Formula	Symmetry	System	experiment	Method	Remark	Effective mass of electrons [m₀]
KRb5Au2Br4	C2/m	-	-	LDA	-	0.68
CsLuTe2	P63/mmc	-	-	r²SCAN	-	0.44
Cs3K2AgSb2	R-3m	under biaxial strain of -2.4% in the (10-10) plane	-	HSE06	-	0.20
Ag2Li2TiS4	Cm	-	-	r²SCAN	-	1.27
AgCuAl2S4	I-42m	external pressure of 15 GPa	-	GGA-PBEsol	-	0.50
SiSe2	P-3m1	+2.25% biaxial strain in the (0001) plane, other dimensions held	-	rVV10	doubtful: the gap is so narrow that the bands may be inverted	0.30
NaCaLuH6	P-6	-	-	r2SCAN+rVV10	-	1.05
CaZnO2	Pmmn	under biaxial strain of -2.4% in the (001) plane	-	vdW-DF2	-	0.34
8H-SiC	P63mc	-0.8% biaxial strain in the (11-20) plane	unstrained SiC (α, P63mc): electron mass = 0.6 m_e (averaged effective mass)	TASK	-	0.35
PbHfS3	Pm-3m	-	-	GGA-PBEsol	doubtful	0.23
HgZn6S7	R3m	-	-	GGA-PBEsol	-	0.15
BaIn4O7	Pmmn	-	-	mBJ	-	0.39
CaInAlSe4	I-4	under biaxial strain of -2% in the (100) plane	-	LDA	-	0.27
MgY2SiO6	R-3	-	-	TASK	-	1.21
C12H8AuN5O3	C2	-	-	HSE06+D3(BJ)	-	3.60
Cs5AuO2Te	P4/mmm	uniaxially strained by -0.75% along [001]	-	GGA-PBEsol	doubtful	0.56